r2SCAN predicts that ZrCuGe2 (P4/nmm) has a net magnetic moment μ of 0.00 μB/atom.
r2SCAN gives Ca2AsBr (R-3m) a ρ_calc of 3.45 g/cm³, a formation energy with respect to competing phases of 8 meV per atom and an atomisation energy per atom of 3.89 eV/atom.
r2SCAN predicts that a dilute Si solute in TiTaC2 (P4/mmm) has a solution energy of Si on the C site of 2.77 eV, an E_sol(Si_C) at the solubility limit of 3.24 eV and a misfit volume of substitutional silicon on the carbon sublattice of 10.4 Å³.
r2SCAN gives AgZn16Sn15As24N8 (P1) a calculated energy gap of 0.06 eV.
r2SCAN+rVV10 predicts that Ga2O3 (Cc) has a bulk modulus of 53 GPa. Experimentally, Ga2O3 (β, C2/m) has a bulk modulus of 202 GPa.
r2SCAN+U gives huntite-type PrFe3(BO3)4 (remark: 4f moments left out) a net magnetic moment μ of 0.00 μB/atom.
HSE06 gives SnIrSe (Pbca) a calculated min. direct gap of 1.27 eV.
r2SCAN gives a (0001) slab of NaCo4O8 (R-3m) a VBM depth below vacuum of 4.57 eV.
r2SCAN+rVV10 gives a (11-20) slab of Na2Pb3Br8 (R-3m) an E_surf of 0.27 J/m2.
RPBE gives a (1 1 1) slab of LiPdTe (F-43m) an Ead of H using RPBE of 0.05 eV.
r2SCAN, without spin-orbit coupling, over all directions gives Ag2ZnSiO4 (Pc) an effective mass of electrons of 0.36 m_e.
r2SCAN+U predicts that Ac3CoO6 (P21/c) has a net magnetic moment μ of 0.00 μB/atom.
r2SCAN+rVV10 predicts that TiWRe2 (Fm-3m) has a heat of formation of -0.40 eV/atom.
r2SCAN+rVV10 predicts that a (1 1 0) slab of rock salt gallium monotelluride has a work function φ of 4.65 eV.
r2SCAN gives Re3Ni7 (C2/m) a shear modulus of 105 GPa and a Young's modulus of elasticity of 278 GPa.
rev-vdW-DF2 predicts that Nb3Se2 (I4/mmm) has a mean specific surface energy of the Wulff polyhedron of 0.53 J/m2, an area fraction of the dominant facet family in the Wulff shape of 72 %, a flatness of the minimum-surface-energy crystal shape of 5.31, an elongation of the equilibrium crystal habit of 1, a sphericity Ψ of the equilibrium particle shape of 0.61 and an energy of formation for a particle 5 nanometres in size of -0.493 eV/atom.